## titanium trialuminide [I4/mmm], Ar at an interstitial site, most stable site, Ar takes a site of Al and pushes that atom out, Ar next to 4 Ti and 8 Al, host Al displaced off the lattice sites
r²SCAN results
Ar Bader charge: -0.32 e
QTAIM atomic basin volume of Ar: 16.8 Å³

## tantalum heminitride [P-31m], Ar at an interstitial site, most stable site, Ar next to 6 Ta and 6 N, host Ta displaced off the lattice sites
r²SCAN results
Ar Bader charge: -0.34 e
QTAIM atomic basin volume of Ar: 13.3 Å³

## cobalt monoaluminide [Pm-3m], Ar trapped at a vacancy of Al, Ar next to 8 Co and 6 Al
r²SCAN results
remark: run without spin, though r2SCAN would give the crystal moments
Ar Bader charge: -0.26 e
QTAIM atomic basin volume of Ar: 13.2 Å³

## Hf2Si2O5N2 in the amorphous state, one Ar atom, at one cell's bottleneck, in a ring of 3 Hf, 1 Si, 3 N and 1 O atoms, centred 2.22 Å from the nearest atom of the undisturbed glass, closest contact Ar to N 2.50 Å, at the transition state
r2SCAN+rVV10 results
remark: a learned potential made the glass
net Bader charge of the argon atom: -0.04 e
largest single-atom displacement of the glass network: 0.45 Å
glass strain energy: 1.02 eV